DFT results

Q: What does r2SCAN ΔSCF on r2SCAN+rVV10 geometries give for a C atom (bonded to N and 2 C; 4.2 Å above the adsorbate-free surface's top heavy atom) of intact adsorbed benzotriazole on bare TiN(100) (coverage 0.86 per nm²) (remark: its lab check passed, but had no case like this; the hole is probably overscreened in this small cell; a charge-transfer final state, so the main line may lie higher)?
A: The core-level C 1s binding energy (from the Fermi level, calibrated to one measured line) is 286.50 eV.

Q: What does r2SCAN+rVV10//rev-vdW-DF2 give for dissociation of adsorbed AlI2 into AlI* and I* on Al-terminated θ-CuAl2(001) (remark: the same calculation in rev-vdW-DF2 missed its lab check)?
A: The activation barrier from the adsorbed reactant is 0.38 eV.

Q: What does DFT-HSE06 give for B-substituted wurtzite Ga0.75Sc0.25N (2.08% cation-site substitution) (fully relaxed, single Ga35Sc12BN48 SQS, single domain) (remark: not checked against measurements)?
A: The elastic constant C11 is 310 GPa, the elastic constant C12 is 141 GPa, the elastic constant C13 is 120 GPa, the elastic constant C33 is 272 GPa and the elastic constant C44 is 87 GPa.

Task: estimate the r2SCAN with semicore states result for an O atom (bonded to 2 In and 1 Ga at 1.81 to 2.29 Å) in amorphous InGaZnO4 (defect-free, quenched sample 3) (remark: such values missed their lab check; a learned potential made the glass).
Answer: quadrupole coupling C_Q of ¹⁷O 4.43 MHz

Q: What does HISS give for a defect-free In-O bonding site near the interface of an a-SiO2 film on a-InGaZnO4 (model 2) (0.2 Å into the amorphous SiO2 from interface 2, total charge 0, reaction: In-O + H2 → In-H + H-O) (remark: one path at one site in one model; may include a change elsewhere in the stack; not checked against measurements)?
A: The energy of the initial state relative to the neutral site alone and H2 in the gas is 0.02 eV, the energy of the transition state relative to the neutral site alone and H2 in the gas is 1.41 eV and the energy of the final state relative to the neutral site alone and H2 in the gas is 1.07 eV.

Task: estimate the HSE06 ΔSCF result for an O atom (bonded to 2 Si at 1.61 to 1.64 Å with an angle of 153°; 0.4 Å into the amorphous SiO2 from the interface) in a stack of SiO2 film on the Si(110) substrate (remark: atoms' shifts narrowly missed their lab check; one small model of the interface).
Answer: core-level O 1s binding-energy shift (relative to the mean line inside the amorphous SiO2) -0.95 eV

Q: What does ωB97X-D3(BJ) give for gaseous GeMe3(NH2)⁺ (doublet, cation of: aminotrimethylgermane)?
A: The highest Hirshfeld spin population on one methyl ligand is 0.06 and the Hirshfeld spin population on the amido ligand is 0.90.

Task: estimate the harmonic transition-state theory on rev-vdW-DF2 result for the elementary step OOH* + * → OH* + O* on Ir(111) (remark: this method missed its lab check on barriers; no saddle was found on the path).
Answer: log10 of the backward rate constant in s⁻¹ (300 °C, per site at unit coverages) -8.1

Q: What does HSE06 on r2SCAN geometries give for a Zn atom (bonded to 3 O; to 4 O without the defect; 1.92 Å from the defect) at an O vacancy (charge 0; the missing O was bonded to 4 Zn; nearest metals Zn at 1.6 Å, Zn at 1.7 Å, Zn at 1.7 Å, Zn at 1.9 Å and Zn at 3.7 Å) in a-GaZnO (Ga:Zn = 1:5) (remark: such values missed their lab check; a learned potential made the glass)?
A: The quadrupole coupling C_Q of ⁶⁷Zn is 20.7 MHz.

Task: estimate the DFT-r2SCAN result for diffusion of the Pd_Ti-Va_Ti complex in C54-TiSi2 (path: the lowest for long-range travel) (remark: not checked against measurements).
Answer: migration barrier 4.36 eV

Task: estimate the optB88-vdW//r2SCAN+rVV10 result for the reaction Ti(NMe2)4 → Ti(NMe2)3* + NMe2* (Ti(NMe2)4 = tetrakis(dimethylamido)titanium) on pristine W(110) (lateral cell area: 1.13 nm²) (remark: not checked against measurements).
Answer: reaction energy (from the separated reactants to the adsorbed products) -2.91 eV

Q: What does DD-RSH-CAM give for a substitutional gallium impurity at the calcium site in alpha-CaF2 (remark: an unsure finite-size correction; the host's gap may be too wide; this method missed its lab check)?
A: The transition level above valence band (-4/-5) is 12.81 eV and the transition level below conduction band (-4/-5) is 0.53 eV.